DFT results

## PtHgCl₆ (space group C2/m), +3% [001] uniaxial strain, lateral dimensions fixed
MACE-MPA-0+D3(BJ) (machine-learned potential) results
energy relative to the unstrained cell: 2.096 meV/atom
uniaxial stress, positive in tension: 0.844 GPa